Simulation summary

| Formula | Symmetry | Method | net magnetic moment μ [μ_B/atom] |
|---|---|---|---|
| BiLaSn | Cmcm, orthorhombic | r2SCAN | 0.00 |
| Hf5Sc | P-62m, hexagonal | r2SCAN | 0.00 |
| Cd3STe2 | P3m1, trigonal | r2SCAN | 0.00 |
| Mg2Ge2AsP3 | C2 | r2SCAN | 0.00 |
| Si6Ti2W | C222, orthorhombic | PBEsol | 0.00 |
| BaCu2O2 | I41/amd | r2SCAN | 0.00 |
| Co3Mn2Si | Cmmm, orthorhombic | r2SCAN | 1.52 |
| wurtzite carborundum | - | r2SCAN | 0.00 |
| Ca2O3Sr | P-3m1, trigonal | r2SCAN | 0.00 |
| HgTe2Y3 | P-3m1, trigonal | r2SCAN+rVV10 | 0.00 |
| C40 NbSi2 | P6222 | r2SCAN | 0.00 |
| TlInGa2Se4 | I422 | r2SCAN | 0.00 |